{"formula": "Li₁₄MnCuO₉", "sg": "P3, no. 143", "case": "(0001) biaxial strain, ε = +1%", "xc": "SevenNet-0 (machine-learned potential)", "V/N [Å^3/atom]": 9.7}